Simulation summary

PtIrSi<sub>2</sub> (space group Pm) | SCAN | density of states N(E) averaged over approximately E<sub>F</sub> ± 0.4 eV: 0.150 states/eV per atom
Be<sub>5</sub>Sc (space group P6/mmm) | DFT (PBE) | density of states N(E) averaged over approximately E<sub>F</sub> ± 0.2 eV: 0.253 states/eV per atom
Pd4GeTi (space group P-6m2), at 9 GPa | AM05 | density of states N(E) averaged over approximately E<sub>F</sub> ± 0.2 eV: 0.698 states/eV per atom
wurtzite indium monoantimonide | PBEsol+D4 | calculated electronic band gap: 0.00 eV [experiment: InSb (sphalerite, F-43m): band gap 0.18 eV (at Γ)]
Ti2SeS (space group P-6m2) | DFT (PBE) | lowest Γ-point phonon frequency excluding acoustic modes (imaginary reported as negative): 193.7 cm⁻¹
Pb<sub>2</sub>ZrNbO<sub>6</sub> (space group Pmm2) | DFT (r2SCAN) | density of states N(E) averaged over approximately E<sub>F</sub> ± 0.2 eV: 0.263 states/eV per atom
ZrCo<sub>3</sub>B<sub>2</sub> (space group P6/mmm), [11-20] axis strained uniaxially by +2% | DFT (PBEsol) (remark: without LO-TO splitting) | maximum zone-center phonon frequency (no LO-TO splitting): 678 cm⁻¹
trigermanium tetranitride (Ge<sub>3</sub>N<sub>4</sub>) (space group I-43d) | PBE+D3 | calculated electronic band gap: 1.93 eV
Ca2AlTaO6 (space group I4/m), -3% uniaxial strain along [100] | DFT (LDA) | calculated electronic band gap: 3.88 eV
Hf5CN4 (space group R-3m), -0.75% uniaxial strain along [1-100] | PET-MAD-S 1.6 (machine-learned potential) | cell volume per atom: 11.8 Å^3/atom
Fe<sub>2</sub>Co<sub>3</sub>Pt<sub>3</sub> (space group P-4m2) | SevenNet-l3i5 (machine-learned potential) (remark: without LO-TO splitting) | maximum zone-center phonon frequency (no LO-TO splitting): 280 cm⁻¹
vanadium trifluoride oxide (VOF<sub>3</sub>) (space group P2<sub>1</sub>/c) | PET-OMAD-S (machine-learned potential) (remark: doubtful: it includes the strain energy of another functional's geometry) | energy relative to the Pnc2 phase: -74.65 meV per atom